DFT results

Compound, Space group, Functional, Result
orthorhombic Y6Mg5Ge, Cmmm, r²SCAN, interband ε2 (3 eV) 11; interband ε2 (5 eV) 5.8
orthorhombic GeRuS, Pmn21, r²SCAN, bulk modulus 153 GPa